Within evGW0@r2SCAN, AlGa7N8 in P3m1 is found to have a calculated E<sub>gap</sub> of 3.73 eV.